{"compound": "Ba2ZnF6", "space_group": "Cmce, orthorhombic", "method": "r²SCAN", "volume [Å³ per atom]": 15}
{"compound": "Fe6V12O35", "space_group": "P1, triclinic", "method": "r2SCAN+U", "net magnetization [μB/atom]": 0.0}
{"compound": "C20H30Br2Th", "space_group": "Fmm2, orthorhombic", "method": "HSE06", "calculated minimum direct energy gap [eV]": 4.03, "calculated SOC-corrected band gap [eV]": 3.97, "calculated direct band gap with SOC [eV]": 3.97}
{"compound": "Y2RuAg", "space_group": "P4/mmm, tetragonal", "method": "r²SCAN", "electric field gradient (EFG) Vzz at silver nuclei [×10²¹ V/m²]": 1.81, "quadrupole asymmetry parameter for silver": 0.00}